Calculated properties

Task: estimate the DFT-HSE06 result for Co<sub>Hf</sub> in baddeleyite-type hafnia (charge 0, spin 5/2, about C1 symmetry, nucleus: O with 3 Hf at 2.13 to 2.25 Å and 1 Co at 2.14 Å, 2.14 Å from the atom with the most spin) (remark: a lower, rearranged state exists).
Answer: isotropic ¹⁷O hyperfine coupling a -8.51 MHz, axial ¹⁷O hyperfine coupling b (A∥ = a + 2b) -2.51 MHz, quadrupole coupling eQVzz/h of ¹⁷O -1.46 MHz, field-gradient asymmetry η 0.68, net spin on the atom (in its Voronoi cell) 0.076 electrons and net s spin on the atom (in its PAW sphere) 0.005 electrons

Task: estimate the LAK + Boltzmann transport with a constant relaxation time result for orthorhombic hafnium nickel phosphide HfNiP (space group Pnma, orthorhombic) (r²SCAN geometry, b < a < c setting) (remark: the same calculation in r2SCAN missed its lab check on Hall coefficients for a constant mean free path; a component's sign depends on the scattering that is assumed).
Answer: ordinary weak-field Hall coefficient at 295 K (negative if electron-like) (field along a) 3.03 ×10⁻¹⁰ m³/C, ordinary weak-field Hall coefficient at 295 K (negative if electron-like) (field along b) -0.061 ×10⁻¹⁰ m³/C, ordinary weak-field Hall coefficient at 295 K (negative if electron-like) (field along c) 5.76 ×10⁻¹⁰ m³/C and ordinary weak-field Hall coefficient at 295 K (negative if electron-like) (averaged over directions) 2.91 ×10⁻¹⁰ m³/C

Q: What does HSE06 (partly with r²SCAN force constants) + T-matrix and Boltzmann transport give for F on N's site in wurtzite GaN (space group P63mc) (neutral, F relaxed off the site, like an interstitial beside a vacancy, averaged over directions) (remark: the same calculation in r2SCAN missed its lab check; rough, as an atom is too loosely held to be harmonic)?
A: The threshold defect concentration (lowering the lattice thermal conductivity at 300 K by 10%) is 2.2e+18 cm⁻³ and the threshold defect concentration (lowering the lattice thermal conductivity at 300 K by 50%) is 3.8e+19 cm⁻³.

Q: What does DFT-r2SCAN give for an additional O atom in a-TaC (ensemble average over cells, no zero-point contribution) (remark: not checked against measurements; for H in metallic glasses such barriers are mostly above the measured ones; a learned potential made the glass)?
A: The activation energy of permeation (per atom, from triplet O2 gas) is -0.51 eV.